Simulation summary

[GFN1-xTB (tight binding)] hexagonal Mo3ReS8 in P-6m2, 2 GPa (remark: doubtful: it relaxed to a cell whose proportions differ from the given one's by over 8%): density of states within about 0.4 eV of the Fermi level = 0.213 states/eV per atom
[GGA-PBEsol] monoclinic ZrMoSi4 in P2: density of states within about 0.4 eV of the Fermi level = 0.295 states/eV per atom